Computed values

According to DFT (r2SCAN), Na3WO4F (space group Pnma) has an electron density of states mass of 0.64 m_e, an effective density of conduction states at 300 K of 1.3e+19 per cm³, a distance to the next conduction band of 0.53 eV, a hole mass of 5.3 m_e, a hole density of states mass of 9.0 m_e and an effective density of valence states at 300 K of 6.7e+20 per cm³.
According to r2SCAN+U, Bi2NiO6 (space group P42/mnm) has an electron density of states mass of 0.58 m_e, an effective density of conduction states at 300 K of 1.1e+19 per cm³, a distance to the next conduction band of its spin of 1.79 eV, a hole mass of 8.2 m_e, a hole density of states mass of 14 m_e and an effective density of valence states at 300 K of 1.3e+21 per cm³.
According to r2SCAN+rVV10, C10H24Cl3CuN (space group P-1) has an electron density of states mass of 11 m_e, an effective density of conduction states at 300 K of 8.8e+20 per cm³, a distance to the next conduction band of its spin of 0.12 eV, a distance to the conduction bottom of the other spin of 4.04 eV, a hole density of states mass of 8.6 m_e and an effective density of valence states at 300 K of 6.4e+20 per cm³.
At the DFT (r2SCAN) level, K2NaZnH5 (space group I4/mcm) shows an electron density of states mass of 0.53 m_e, an effective density of conduction states at 300 K of 9.8e+18 per cm³, a distance to the next conduction band of 1.08 eV, a hole mass of 8.0 m_e, a hole density of states mass of 6.4 m_e and an effective density of valence states at 300 K of 4.1e+20 per cm³.
At the r2SCAN+U level, RbVO(PO4) (space group P2_12_12_1) shows an electron density of states mass of 7.0 m_e, an effective density of conduction states at 300 K of 4.7e+20 per cm³, a distance to the next conduction band of its spin of 0.00 eV, a distance to the conduction bottom of the other spin of 0.67 eV, a hole mass of 48 m_e and a hole density of states mass of 16 m_e.
At the r2SCAN+rVV10 level, Ca2In2S5 (space group P-3m1) shows an electron density of states mass of 0.25 m_e, an effective density of conduction states at 300 K of 3.1e+18 per cm³, a distance to the next conduction band of 0.57 eV, a hole mass of 1.3 m_e, a hole density of states mass of 2.8 m_e and an effective density of valence states at 300 K of 1.2e+20 per cm³.
At the DFT (r2SCAN) level, Cs2CuF4 (space group I4/mmm) shows an electron density of states mass of 11 m_e, an effective density of conduction states at 300 K of 9e+20 per cm³, a distance to the next conduction band of its spin of 1.97 eV, a distance to the conduction bottom of the other spin of 1.92 eV, a hole mass of 28 m_e and a hole density of states mass of 14 m_e.
At the r2SCAN+rVV10 level, In3ThCl7 (space group Cm) shows an electron density of states mass of 1.8 m_e, an effective density of conduction states at 300 K of 6.2e+19 per cm³, a distance to the next conduction band of 0.26 eV, a hole mass of 1.4 m_e, a hole density of states mass of 1.6 m_e and an effective density of valence states at 300 K of 5.2e+19 per cm³.
At the DFT (r2SCAN) level, LuAsP4 (space group P21/m) shows an electron density of states mass of 0.63 m_e, an effective density of conduction states at 300 K of 1.3e+19 per cm³, a distance to the next conduction band of 0.83 eV, a hole mass of 0.82 m_e, a hole density of states mass of 0.78 m_e and an effective density of valence states at 300 K of 1.7e+19 per cm³.
At the r2SCAN+rVV10 level, Na3Ce2NpSe6 (space group C2/m) shows an electron density of states mass of 1.1 m_e, an effective density of conduction states at 300 K of 2.9e+19 per cm³, a distance to the next conduction band of its spin of 0.08 eV, a distance to the conduction bottom of the other spin of 0.32 eV, a hole density of states mass of 17 m_e and an effective density of valence states at 300 K of 1.8e+21 per cm³.
At the r2SCAN+rVV10 level, Ca6Bi3As (space group P21/c) shows an electron density of states mass of 0.16 m_e, an effective density of conduction states at 300 K of 1.6e+18 per cm³, a distance to the next conduction band of 0.11 eV, a hole mass of 0.82 m_e, a hole density of states mass of 0.92 m_e and an effective density of valence states at 300 K of 2.2e+19 per cm³.
According to r2SCAN+rVV10, C15H22O2 (space group C2) has an electron density of states mass of 7.3 m_e, an effective density of conduction states at 300 K of 5e+20 per cm³, a distance to the next conduction band of 0.11 eV, a hole density of states mass of 20 m_e, an effective density of valence states at 300 K of 2.3e+21 per cm³ and a distance to the next valence band of 0.00 eV.
At the DFT (r2SCAN) level, Sr2NbO3N (space group Cmcm) shows an electron density of states mass of 1.1 m_e, an effective density of conduction states at 300 K of 2.9e+19 per cm³, a distance to the next conduction band of 1.11 eV, a hole mass of 0.49 m_e, a hole density of states mass of 1.7 m_e and an effective density of valence states at 300 K of 5.7e+19 per cm³.
At the DFT (r2SCAN) level, Rb4PtSi2O7 (space group P-1) shows an electron density of states mass of 5.1 m_e, an effective density of conduction states at 300 K of 2.9e+20 per cm³, a distance to the next conduction band of 0.25 eV, a hole mass of 12 m_e, a hole density of states mass of 13 m_e and an effective density of valence states at 300 K of 1.2e+21 per cm³.
At the r2SCAN+U+rVV10 level, molysite (FeCl3) shows an electron density of states mass of 22 m_e, an effective density of conduction states at 300 K of 2.5e+21 per cm³, a distance to the next conduction band of its spin of 0.00 eV, a hole mass of 5.4 m_e, a hole density of states mass of 11 m_e and an effective density of valence states at 300 K of 8.8e+20 per cm³.
At the r2SCAN+U+rVV10 level, NaAgVBr6 (space group C2) shows an electron density of states mass of 1.8 m_e, an effective density of conduction states at 300 K of 5.9e+19 per cm³, a distance to the next conduction band of its spin of 0.85 eV, a distance to the conduction bottom of the other spin of 2.21 eV, a hole mass of 1.8 m_e and a hole density of states mass of 3.2 m_e.